First-principles data

Task: estimate the MACE-MPA-0 (machine-learned potential) result for CaPbHf2O6 in Pmm2.
Answer: average volume per atom 14.3 Å³ per atom